When an Ag atom inserted into amorphous LaAlO₃ (for q = -1, averaged over cells with only the lowest-energy site of each counted) is calculated with r2SCAN (remark: a learned potential made the glass), the atoms-in-molecules (AIM) charge on Ag is -0.57 e and the total magnetisation is 0.0 μB.

When an Ag atom inserted into amorphous Al₃O₃N (for q = 0, averaged over cells with only the lowest-energy site of each counted) is calculated with r2SCAN (remark: a learned potential made the glass), the atoms-in-molecules (AIM) charge on Ag is 0.01 e and the total magnetisation is 1 μB.

We ran r2SCAN on an Ag atom inserted into amorphous ZrSiO₄ (net charge +1, mean of the cells) (remark: a learned potential made the glass) and found that its QTAIM charge of Ag at the start of migration is 0.72 e, its total magnetic moment in the initial state of migration is 0.0 μB, its dNN(Ag) in the initial state of migration is 2.26 Å and its elastic strain energy of the glass network at the start of migration is 0.42 eV.

When vacancy-assisted silver migration in HfC in Fm3̄m (on the C sublattice, in a pair with one C vacancy) is calculated with r2SCAN, the net Bader charge of the Ag atom in the transition state is -0.79 e, the magnetic moment of Ag at the transition state is 0 μB, the V_rel (saddle point) is 21.8 Å³, the nearest silver-carbon distance at the transition state is 2.28 Å and the nearest silver-hafnium distance at the transition state is 2.54 Å.

When Ag migration by the interstitial mechanism in Mo3Si in Pm-3n is calculated with r2SCAN, the net Bader charge of the Ag atom in the transition state is -1.03 e, the magnetic moment of Ag at the transition state is 0 μB, the V_rel (saddle point) is 26.2 Å³, the nearest silver-silicon distance at the transition state is 2.08 Å and the nearest silver-molybdenum distance at the transition state is 2.48 Å.